r2SCAN meta-GGA predicts that C at the coincidence interface of Al(111) with Al2-terminated α-Al2O3(0001) (one solute atom per 0.83 nm², matched at 3:1 surface cells, rotated by 30°, Al2O3 strained by 2.8% and 2.8%) (remark: not checked against measurements; an idealized interface, with no sites tried inside the Al2O3; the interface's composition is only metastable; a lower, rearranged form isn't counted; the fracture surfaces are metastable; the conductor would break within itself first; the functionals rank two forms differently) has a free-surface segregation energy (interstitial, bulk Al reference, solute on the Al2O3 fracture face, negative = binding) of -0.73 eV. r2SCAN meta-GGA predicts that H-doped Σ3 (112)[1-10] symmetric tilt grain boundary of fcc Al (1 solute atom per 0.78 nm²) (remark: not checked against measurements) has an E_seg^FS (interstitial site in bulk Al → most stable site on either fracture surface, negative = bound) of -0.82 eV.